Relaxed structures from a DFT study of Sc on Al's site next to interstitial N in AlN (P63mc)

They can include metastable forms, forms that only their symmetry keeps from distorting, and reference structures, such as a clean host or a free molecule. Many lattices were held, and may come from another functional. Learned potentials proposed many of the starting structures, and made any amorphous part.

A supercell with the defect (35 Al, 37 N and 1 Sc atoms, charge +1, net moment 2 μB), relaxed in r2SCAN:
73
Lattice="-7.7678 -2.6908 -4.9789 7.7678 2.6908 -4.9789 4.6607 -8.0725 4.9789" pbc="T T T"
N 1.59 -0.898 -8.067
N -1.387 -0.791 -8.124
Al 0.041 -1.78 -7.475
N -3.108 -2.408 -5.785
N -1.505 -4.571 -5.574
N 1.541 -4.487 -5.575
N 4.656 -4.47 -5.574
N -0.01 -1.777 -5.563
N 3.082 -1.822 -5.592
N -3.106 -1.184 -5.492
N 4.668 0.892 -5.47
Al 1.551 -6.274 -4.975
Al 4.646 -6.258 -4.982
Al -0.006 -3.59 -4.984
Al 3.09 -3.608 -4.978
Al 4.652 -0.977 -5.037
Al 1.574 -0.901 -4.978
Al 6.288 1.841 -5.025
Al -3.104 -3.977 -4.877
Al -1.369 -0.705 -4.894
N 4.658 -1.118 -3.18
N -4.67 -6.295 -3.089
N -1.578 -6.251 -3.09
N 1.543 -6.293 -3.078
N 4.687 -6.249 -3.095
N -3.105 -3.6 -3.052
N 0.002 -3.582 -3.093
N 3.086 -3.638 -3.086
N 6.232 -3.617 -3.091
N 1.568 -0.893 -3.078
N 7.757 -0.887 -3.073
N 7.772 -6.282 -3.043
N -1.544 -0.885 -3.039
Sc 4.664 0.883 -2.84
Al -3.113 -7.169 -2.49
Al 6.199 -7.188 -2.493
Al -0.037 -7.138 -2.491
Al 3.139 -7.123 -2.497
Al -4.676 -4.512 -2.485
Al -1.527 -4.481 -2.484
Al 1.538 -4.501 -2.495
Al 4.668 -4.475 -2.497
Al 7.777 -4.471 -2.484
Al 3.096 -1.861 -2.499
Al -3.102 -1.798 -2.461
Al 0.026 -1.804 -2.486
Al 6.228 -1.843 -2.497
Al 9.31 -1.796 -2.489
N -1.546 -9.857 -0.584
N 6.196 -7.19 -0.607
N -0.053 -7.087 -0.597
N 3.145 -7.07 -0.594
N -1.54 -4.465 -0.616
N 1.521 -4.495 -0.6
N 4.677 -4.466 -0.594
N 7.792 -4.491 -0.61
N 10.874 -4.453 -0.605
N 3.069 -1.895 -0.593
N 0.029 -1.791 -0.608
Al 1.536 -6.259 -0.006
Al 7.714 -6.256 -0.047
Al -1.59 -6.227 0.003
Al 4.691 -6.229 0.007
Al 3.072 -3.664 -0.003
Al -0.003 -3.575 0.002
Al 6.253 -3.641 0.003
Al 1.577 -0.905 0.001
Al -0.187 -8.788 0.087
N 7.604 -6.184 1.831
N 1.543 -6.275 1.887
N 4.636 -6.271 1.9
Al 6.174 -7.167 2.488
Al 3.09 -7.138 2.499

A supercell with the defect (35 Al, 37 N and 1 Sc atoms, charge +1, net moment 2 μB), relaxed in HSE06:
73
Lattice="-7.7678 -2.6908 -4.9789 7.7678 2.6908 -4.9789 4.6607 -8.0725 4.9789" pbc="T T T"
N 1.59 -0.898 -8.067
N -1.39 -0.794 -8.123
Al 0.042 -1.779 -7.475
N -3.111 -2.403 -5.789
N -1.506 -4.57 -5.573
N 1.541 -4.487 -5.575
N 4.656 -4.47 -5.575
N -0.01 -1.777 -5.562
N 3.082 -1.823 -5.593
N -3.106 -1.191 -5.491
N 4.668 0.891 -5.466
Al 1.551 -6.274 -4.974
Al 4.645 -6.258 -4.982
Al -0.005 -3.59 -4.985
Al 3.09 -3.608 -4.978
Al 4.652 -0.98 -5.039
Al 1.575 -0.901 -4.978
Al 6.29 1.841 -5.026
Al -3.104 -3.979 -4.877
Al -1.364 -0.702 -4.891
N 4.658 -1.117 -3.18
N -4.67 -6.294 -3.089
N -1.578 -6.25 -3.091
N 1.543 -6.294 -3.077
N 4.687 -6.249 -3.095
N -3.105 -3.599 -3.052
N 0.002 -3.581 -3.093
N 3.086 -3.638 -3.087
N 6.232 -3.617 -3.091
N 1.569 -0.893 -3.077
N 7.757 -0.886 -3.072
N 7.772 -6.282 -3.041
N -1.543 -0.884 -3.037
Sc 4.664 0.881 -2.85
Al -3.113 -7.168 -2.491
Al 6.198 -7.188 -2.493
Al -0.038 -7.139 -2.491
Al 3.139 -7.124 -2.497
Al -4.676 -4.512 -2.486
Al -1.526 -4.481 -2.485
Al 1.538 -4.502 -2.495
Al 4.668 -4.475 -2.498
Al 7.777 -4.471 -2.483
Al 3.097 -1.862 -2.499
Al -3.101 -1.797 -2.46
Al 0.027 -1.804 -2.486
Al 6.228 -1.844 -2.497
Al 9.31 -1.796 -2.489
N -1.547 -9.856 -0.583
N 6.194 -7.19 -0.606
N -0.054 -7.088 -0.596
N 3.145 -7.071 -0.594
N -1.539 -4.465 -0.617
N 1.521 -4.496 -0.6
N 4.678 -4.465 -0.595
N 7.792 -4.491 -0.609
N 10.874 -4.452 -0.604
N 3.07 -1.895 -0.593
N 0.03 -1.791 -0.607
Al 1.536 -6.26 -0.006
Al 7.712 -6.256 -0.048
Al -1.59 -6.226 0.002
Al 4.69 -6.227 0.006
Al 3.071 -3.664 -0.004
Al -0.002 -3.575 0.002
Al 6.254 -3.64 0.003
Al 1.578 -0.905 0
Al -0.191 -8.785 0.091
N 7.606 -6.186 1.832
N 1.543 -6.276 1.887
N 4.635 -6.271 1.9
Al 6.173 -7.166 2.487
Al 3.09 -7.137 2.499

A supercell with the defect (35 Al, 37 N and 1 Sc atoms, charge +1, net moment 2 μB), relaxed in PBEsol:
73
Lattice="-7.7678 -2.6908 -4.9789 7.7678 2.6908 -4.9789 4.6607 -8.0725 4.9789" pbc="T T T"
N 1.589 -0.899 -8.066
N -1.391 -0.793 -8.122
Al 0.04 -1.781 -7.473
N -3.111 -2.418 -5.803
N -1.502 -4.571 -5.573
N 1.542 -4.487 -5.574
N 4.657 -4.47 -5.573
N -0.01 -1.778 -5.562
N 3.082 -1.823 -5.59
N -3.107 -1.185 -5.526
N 4.668 0.892 -5.466
Al 1.552 -6.273 -4.974
Al 4.647 -6.259 -4.982
Al -0.005 -3.589 -4.985
Al 3.091 -3.608 -4.976
Al 4.651 -0.975 -5.038
Al 1.573 -0.901 -4.977
Al 6.287 1.84 -5.024
Al -3.105 -3.983 -4.874
Al -1.371 -0.705 -4.897
N 4.658 -1.112 -3.176
N -4.668 -6.295 -3.088
N 1.542 -6.292 -3.077
N -1.578 -6.25 -3.089
N 4.687 -6.248 -3.094
N 0.002 -3.58 -3.094
N 3.086 -3.636 -3.084
N 6.232 -3.615 -3.089
N 1.567 -0.893 -3.077
N 7.759 -0.886 -3.07
N 7.775 -6.284 -3.043
N -3.106 -3.596 -3.048
N -1.547 -0.887 -3.039
Sc 4.663 0.888 -2.841
Al -3.111 -7.169 -2.489
Al 6.198 -7.189 -2.495
Al -0.035 -7.139 -2.49
Al 3.136 -7.123 -2.496
Al -4.676 -4.513 -2.485
Al -1.525 -4.48 -2.484
Al 1.537 -4.5 -2.495
Al 4.668 -4.473 -2.497
Al 7.777 -4.472 -2.485
Al 3.095 -1.857 -2.497
Al -3.102 -1.798 -2.456
Al 0.025 -1.804 -2.488
Al 6.229 -1.838 -2.495
Al 9.311 -1.796 -2.489
N -1.547 -9.859 -0.583
N 6.195 -7.191 -0.607
N -0.053 -7.085 -0.596
N 3.144 -7.067 -0.594
N -1.538 -4.463 -0.614
N 1.519 -4.495 -0.6
N 4.679 -4.464 -0.594
N 7.795 -4.492 -0.61
N 10.874 -4.452 -0.604
N 3.065 -1.898 -0.592
N 0.028 -1.791 -0.608
Al 1.535 -6.26 -0.006
Al 7.715 -6.258 -0.048
Al -1.591 -6.224 0.004
Al 4.694 -6.228 0.008
Al 3.071 -3.668 -0.002
Al -0.003 -3.573 0.005
Al 6.256 -3.643 0.005
Al 1.576 -0.905 0.001
Al -0.185 -8.79 0.085
N 7.606 -6.186 1.832
N 1.544 -6.275 1.887
N 4.636 -6.272 1.901
Al 6.175 -7.169 2.489
Al 3.089 -7.139 2.498

A supercell with the defect (35 Al, 37 N and 1 Sc atoms, charge +1, net moment 2 μB), relaxed in RPBE:
73
Lattice="-7.7678 -2.6908 -4.9789 7.7678 2.6908 -4.9789 4.6607 -8.0725 4.9789" pbc="T T T"
N 1.592 -0.898 -8.067
N -1.386 -0.791 -8.123
Al 0.043 -1.78 -7.474
N -3.115 -2.416 -5.787
N -1.501 -4.57 -5.574
N 1.542 -4.487 -5.575
N 4.656 -4.47 -5.574
N -0.01 -1.779 -5.563
N 3.081 -1.823 -5.591
N -3.106 -1.18 -5.506
N 4.669 0.892 -5.47
Al 1.552 -6.273 -4.974
Al 4.647 -6.259 -4.983
Al -0.005 -3.589 -4.986
Al 3.091 -3.608 -4.977
Al 4.651 -0.975 -5.04
Al 1.574 -0.902 -4.977
Al 6.287 1.84 -5.027
Al -3.105 -3.988 -4.87
Al -1.365 -0.702 -4.894
N 4.658 -1.116 -3.178
N -4.669 -6.295 -3.088
N 1.542 -6.294 -3.077
N -1.58 -6.249 -3.09
N 4.688 -6.247 -3.095
N 0.002 -3.58 -3.094
N 3.085 -3.638 -3.085
N 6.233 -3.616 -3.09
N 1.568 -0.893 -3.077
N 7.758 -0.886 -3.07
N 7.774 -6.284 -3.041
N -3.106 -3.596 -3.046
N -1.545 -0.887 -3.038
Sc 4.664 0.887 -2.836
Al -3.112 -7.169 -2.49
Al 6.198 -7.19 -2.496
Al -0.037 -7.138 -2.491
Al 3.138 -7.122 -2.497
Al -4.675 -4.514 -2.485
Al -1.525 -4.479 -2.484
Al 1.536 -4.502 -2.495
Al 4.669 -4.473 -2.498
Al 7.777 -4.472 -2.485
Al 3.095 -1.859 -2.498
Al -3.101 -1.797 -2.457
Al 0.026 -1.804 -2.488
Al 6.229 -1.84 -2.496
Al 9.31 -1.796 -2.489
N -1.547 -9.86 -0.584
N 6.194 -7.192 -0.608
N -0.054 -7.084 -0.598
N 3.145 -7.065 -0.595
N -1.538 -4.462 -0.615
N 1.518 -4.496 -0.601
N 4.679 -4.463 -0.595
N 7.795 -4.492 -0.611
N 10.873 -4.452 -0.605
N 3.064 -1.899 -0.593
N 0.029 -1.792 -0.608
Al 7.714 -6.259 -0.05
Al 1.535 -6.261 -0.007
Al -1.592 -6.224 0.004
Al 4.695 -6.227 0.007
Al 3.071 -3.669 -0.003
Al -0.002 -3.573 0.004
Al 6.257 -3.643 0.004
Al 1.577 -0.905 0
Al -0.19 -8.787 0.088
N 7.602 -6.184 1.83
N 1.543 -6.276 1.885
N 4.635 -6.272 1.901
Al 6.173 -7.169 2.488
Al 3.089 -7.139 2.498
